| Formula | Symmetry | Theory | Remark | E − E(R3) [meV/atom] |
|---|---|---|---|---|
| Ag3SBr (silver sulfide bromide) | #42 | PBEsol | - | 12.01 |
| zincblende Si0.5Ge0.5 | #216 | PW91 | doubtful: it includes the strain energy of another functional's geometry | -156.1 |